DFT results

At the HSE06-D3(BJ)//r²SCAN+rVV10 level, the reaction H2 → H* + H* (dissociative adsorption) on bare α-quartz SiO2(0001), closed by siloxane bridges (1.44 nm² cell) (remark: one edge is a state of the slab's back) shows a calculated electronic gap of the thin slab model with its surface states prior to the reaction step of 7.71 eV, an ε$_{HOMO}$ of the starting slab relative to the vacuum level of -9.71 eV and a slab LUMO energy relative to vacuum before the reaction step of -2.00 eV.
According to HSE06-D3(BJ)//r²SCAN+rVV10, the etch step (*Ge)3GeF + HF(g) + NH3(g) → (*Ge)2GeF2 + *GeH + NH3(g) (HF breaking the Ge-Ge back bond, with NH3 as the proton's relay) on hydrogen-terminated germanium (111) with one Ge-H bond per top-layer atom (1.25 nm² cell) (remark: its k-points omit Γ, so the gap may be too wide) has a calculated thin-slab bandgap (before the etch step, surface states included) of 1.82 eV, a position of the slab's highest filled level prior to reaction, with the vacuum level set to zero of -5.17 eV, a lowest unoccupied level of the slab relative to the vacuum level before reaction of -3.36 eV, a calculated HOMO–LUMO gap of the thin slab after the step (including surface states, any gaseous product removed) of 1.89 eV, a vacuum-aligned highest occupied level of the product slab, free of gaseous products of -5.38 eV and a lowest unoccupied energy level of the slab relative to vacuum after the reaction step and removal of any gaseous product of -3.49 eV.